Simulation summary

With HSE06 on r2SCAN geometries, we obtain for an O atom (bonded to 2 In, 1 Ga and 1 Zn; 2.90 Å from the defect) at an O vacancy (charge 0; the missing O was bonded to 2 In and 1 Ga; nearest metals Ga at 1.7 Å, In at 1.9 Å, In at 2.7 Å, In at 3.5 Å and In at 3.6 Å) in amorphous form of InGaZnO4 (remark: such values missed their lab check; a learned potential made the glass) a quadrupole coupling C_Q of ¹⁷O of 3.08 MHz.